Calculated properties

formula; space group; theory; B0 [GPa]
La4Mn3TiO12; P-1; r2SCAN+U; 152
monoclinic C6H4N2O7U; C2, monoclinic; r2SCAN+rVV10; 19